Simulation summary

With HISS+SOC, we obtain for CaGeSeO6 (P312) a K0 of 138 GPa.
Calculations on rhombohedral cesium rubidium platinum hydride (CsRbPtH2) (No. 160) with PBEsol yield a K0 of 14 GPa.
Calculations on cubic strontium tin bromide (SrSnBr6) (No. 225) with PBEsol yield a K0 of 20 GPa.
Calculations on VNbWC3 (I4mm) with PBEsol yield a K0 of 330 GPa.